* conversion of adsorbed HCOOH to adsorbed COOH plus adsorbed hydrogen on Ru(0001) covered beforehand by 1.3 DMBD per nm², 1.59 nm² cell, dmbd: 2,3-dimethylbutadiene: rev-vdW-DF2 (remark: this method missed its lab check on clean surfaces' barriers; the clean surface's cell may differ in width) ΔETS relative to the clean surface (gas-phase reference for both) 0.07 eV